According to optB86b-vdW, Zn2GeSiN4 (I-42m) (-1% strain applied along the [001] axis) has a mean atomic volume of 10.8 Å^3/atom.
According to GFN1-xTB (tight binding), zirconium titanium selenide (ZrTi2Se6) (R-3) (remark: doubtful: it relaxed to a cell whose proportions differ from the given one's by over 8%) has a mean atomic volume of 20.6 Å^3/atom.
At the r2SCAN+SOC level, the Ti-Cu-Ag compound Ti4CuAg (P4/mmm) shows a mean atomic volume of 16.1 Å^3/atom.
At the LDA level, CuGaC4P4 (P-43m) shows a mean atomic volume of 28.0 Å^3/atom.
According to WC, the Mg-Pd-Ag compound MgPd3Ag2 (P-3m1) has a mean atomic volume of 15.7 Å^3/atom.
According to PET-MAD-S 1.6+D3(BJ) (machine-learned potential), lanthanum scandium tantalum oxide (LaScTa2O8) (C2) has a mean atomic volume of 12.3 Å^3/atom.
At the PBEsol level, the V-Pd-Cu-Au compound V6Pd2CuAu (Amm2) (-2% strain applied along the [001] axis) shows a mean atomic volume of 13.5 Å^3/atom.
According to PBEsol, lead cadmium tin telluride (Pb3CdSnTe5) (R3m) has a mean atomic volume of 31.6 Å^3/atom.